First-principles data

According to PBEsol, trigonal AlAs6Ga3In2 (P3m1) has a length of lattice vector a of 4.106 Å and a cell length c of 20.18 Å.
According to PBE, tetragonal AlCu2GaSe4 (I-4) has a length of lattice vector a of 5.663 Å and a cell length c of 11.19 Å.
At the PBE+D3(BJ) level, Ag4BrClI2 (I4mm) shows a length of lattice vector a of 6.314 Å, a cell length c of 10.77 Å, a mass per unit volume of 6.195 g/cm^3, an average distance from each atom to its closest neighbor of 2.741 Å and a mean layer spacing of 5.383 Å.
According to PBEsol, monoclinic GeSnW (C2/m) has a length of lattice vector a of 9.311 Å, a b lattice parameter of 3.407 Å, a cell length c of 6.965 Å, a mass per unit volume of 12.16 g/cm^3, an average distance from each atom to its closest neighbor of 2.723 Å and a β angle of the conventional unit cell of 111.9 deg.
According to PBEsol, Sr substituting for K (site 3 of 3) in K5Cl3Br2 (R-3m) (6.67% Sr) has a length of lattice vector a of 4.540 Å, a cell length c of 55.56 Å, a mean dopant-site bond length (CN = 6) of 3.004 Å and a ΔV/V (per-atom volumes) of 2.297 %.
According to PBEsol, a Si atom occupying a Ga lattice site in cubic gallium phosphide (doped with 25% silicon) has a length of lattice vector a of 5.402 Å, a mean dopant-site bond length (CN = 4) of 2.291 Å and a ΔV/V (per-atom volumes) of -2.028 %.
According to r2SCAN, A15 AuTi3 has a length of lattice vector a of 5.089 Å. When AuTi3 (Pm-3n) is measured, a = 5.094 Å (A15).
According to PBEsol, a Ga atom occupying an Au lattice site in hexagonal Au2CuSn3 (P6_3/mmc) (doped with 8.33% gallium) has a length of lattice vector a of 4.283 Å, a cell length c of 15.96 Å, a mean dopant-site bond length (CN = 8) of 2.808 Å and a ΔV/V (per-atom volumes) of 0.259 %.
At the r2SCAN level, Al substituting for Cd in chalcopyrite CdSnAs2 (I-42d) (12.5% Al) shows a length of lattice vector a of 6.134 Å, a cell length c of 12.00 Å, a mean dopant-site bond length (CN = 4) of 2.495 Å and a ΔV/V (per-atom volumes) of -0.595 %.
At the PBE+D3(BJ) level, monoclinic S2Se2SnTa (Pm) shows a length of lattice vector a of 5.809 Å, a b lattice parameter of 3.577 Å, a cell length c of 6.630 Å, a mass per unit volume of 6.290 g/cm^3, an average distance from each atom to its closest neighbor of 2.532 Å and a β angle of the conventional unit cell of 91.40 deg.
At the r2SCAN level, Hf substituting for Sc in C15 ScAl2 (Fd-3m) (12.5% Hf) shows a length of lattice vector a of 7.538 Å, a mean dopant-site bond length (CN = 16) of 3.144 Å and a ΔV/V (per-atom volumes) of -0.756 %.
According to PBE, a Hf atom occupying a Ti lattice site in FeB-type titanium monosilicide (sublattice concentration 1/16) has a length of lattice vector a of 6.565 Å, a b lattice parameter of 3.653 Å, a cell length c of 5.027 Å, a mean dopant-site bond length (CN = 7) of 2.686 Å and a ΔV/V (per-atom volumes) of 1.065 %.
According to PBEsol, a Zn atom occupying an In lattice site (site 2 of 2) in trigonal B2InN3 (P3m1) (sublattice concentration 1/8) has a length of lattice vector a of 2.818 Å, a cell length c of 14.77 Å, a mean dopant-site bond length (CN = 4) of 1.961 Å and a ΔV/V (per-atom volumes) of -2.207 %.
At the LDA level, O substituting for N (next to 6 Mo) in WMo3N4 (P-3m1) (25% O) shows a length of lattice vector a of 2.800 Å, a cell length c of 11.63 Å, a mean dopant-site bond length (CN = 6) of 2.262 Å and a ΔV/V (per-atom volumes) of 1.371 %.
According to PBEsol, GeSiO4 (C2) has a length of lattice vector a of 8.925 Å, a b lattice parameter of 5.055 Å, a cell length c of 8.427 Å, a mass per unit volume of 2.878 g/cm^3, a β angle of the conventional unit cell of 90.89 deg and a mean interatomic distance between silicon and its 4 nearest neighbouring atoms of 1.622 Å.
At the PBE level, trigonal Cd6SeTe5 (P31m) shows a length of lattice vector a of 8.023 Å, a cell length c of 7.594 Å, a mass per unit volume of 5.458 g/cm^3, an average distance from each atom to its closest neighbor of 2.796 Å and a shortest interatomic contact of 2.704 Å.
At the PBE+D3(BJ) level, a Sb atom occupying a Te lattice site (site 4 of 4) in monoclinic ordered W0.5Mo0.5Te2 (P2_1/m) (doped with 6.25% antimony) shows a length of lattice vector a of 6.340 Å, a b lattice parameter of 3.480 Å, a cell length c of 13.22 Å, a mean dopant-site bond length (CN = 3) of 2.814 Å and a ΔV/V (per-atom volumes) of -0.800 %.
According to r2SCAN, SiGe (C2/m) has a length of lattice vector a of 17.09 Å, a b lattice parameter of 3.925 Å and a cell length c of 7.841 Å.
According to PBEsol, a Zn atom occupying an Al lattice site (site 2 of 2) in rhombohedral AlGaO3 (R3) (sublattice concentration 1/8) has a length of lattice vector a of 4.924 Å, a cell length c of 13.74 Å, a mean dopant-site bond length (CN = 6) of 2.160 Å and a ΔV/V (per-atom volumes) of -0.030 %.
At the PBE level, a P atom occupying an As lattice site in tetragonal AsCdPt5 (P4/mmm) (sublattice concentration 1/4) shows a length of lattice vector a of 4.012 Å, a cell length c of 7.228 Å, a mean dopant-site bond length (CN = 8) of 2.465 Å and a ΔV/V (per-atom volumes) of -1.057 %.
At the PBE level, an Al atom occupying a Si lattice site in willemite-II silicon nitride (doped with 8.33% aluminum) shows a length of lattice vector a of 6.541 Å, a mean dopant-site bond length (CN = 4) of 1.873 Å and a ΔV/V (per-atom volumes) of 1.527 %.
At the r2SCAN level, triclinic Ge4Si7Sn (P1) shows a length of lattice vector a of 3.958 Å, a b lattice parameter of 6.880 Å and a cell length c of 10.48 Å.
At the PBEsol level, a Si atom occupying an As lattice site (6-fold site) in monoclinic niobium diarsenide (C2/m) (doped with 12.5% silicon) shows a length of lattice vector a of 9.321 Å, a b lattice parameter of 3.304 Å, a cell length c of 7.796 Å, a mean dopant-site bond length (CN = 6) of 2.650 Å and a ΔV/V (per-atom volumes) of -1.044 %.
According to PBE, chalcopyrite CuInS2 (I-42d) has a length of lattice vector a of 5.571 Å, a cell length c of 11.22 Å, a mass per unit volume of 4.625 g/cm^3, an average distance from each atom to its closest neighbor of 2.374 Å and a shortest interatomic contact of 2.327 Å. In experiments on it, a = 5.51 Å (chalcopyrite) and the density is 4.75 g/cm³ (chalcopyrite).
At the PBEsol level, tetragonal Al4CoCu (P4/mmm) shows a length of lattice vector a of 4.129 Å, a cell length c of 5.354 Å, a mass per unit volume of 4.191 g/cm^3, an average distance from each atom to its closest neighbor of 2.444 Å and a mean interatomic distance between cobalt and its 10 nearest neighbouring atoms of 2.483 Å.
According to PBE, beta-brass (CuZn) (Pm-3m) has a length of lattice vector a of 2.967 Å, a mass per unit volume of 8.199 g/cm^3, an average distance from each atom to its closest neighbor of 2.569 Å and a shortest interatomic contact of 2.569 Å. In the lab, it shows a = 2.94 Å (β', B2, phase below 450 °C) and a density of 8.32 g/cm³ (zhanghengite, calculated from X-ray cell).
According to PBEsol, an As atom occupying a S lattice site in rhombohedral AuNa3S2 (R-3c) (doped with 25% arsenic) has a length of lattice vector a of 7.695 Å, a cell length c of 16.75 Å, a mean dopant–nearest-neighbour distance of 2.363 Å and a ΔV/V (per-atom volumes) of 3.766 %.
According to PBE, orthorhombic PdPtSi2 (Pmn2_1) has a length of lattice vector a of 3.560 Å, a b lattice parameter of 5.634 Å, a cell length c of 6.067 Å, a mass per unit volume of 9.761 g/cm^3, an average distance from each atom to its closest neighbor of 2.447 Å and a shortest interatomic contact of 2.437 Å.
According to PBEsol, Si substituting for N (site 2 of 2) in Sc2AlN3 (Immm) (under -1.5% of biaxial strain in the (001) plane ({110} on the underlying cubic axes), 6.67% Si) has a length of lattice vector a of 3.015 Å, a b lattice parameter of 4.353 Å, a cell length c of 9.473 Å, a mean dopant-site bond length (CN = 6) of 2.368 Å and a ΔV/V (per-atom volumes) of 2.714 %.
At the PBE level, Cl substituting for S (next to 1 Hf and 2 Sn) in HfSn3S8 (R-3m) (6.25% Cl) shows a length of lattice vector a of 7.431 Å, a cell length c of 18.30 Å, a mean dopant-site bond length (CN = 3) of 2.803 Å and a ΔV/V (per-atom volumes) of 1.362 %.
According to PBE, hexagonal magnesium tin nitride (P-6m2) has a length of lattice vector a of 3.736 Å and a cell length c of 4.400 Å.
At the PBE level, WC-type tungsten mononitride shows a length of lattice vector a of 2.871 Å, a cell length c of 2.907 Å, a mass per unit volume of 15.83 g/cm^3, an average distance from each atom to its closest neighbor of 2.205 Å and a shortest interatomic contact of 2.205 Å. Experimentally, it has a = 2.893, c = 2.826 Å (delta, hexagonal) and a density of 15940 kg/m³ (hexagonal).